- tetragonal Na2SnF6 (P42/mnm): r2SCAN average LO phonon energy 44 meV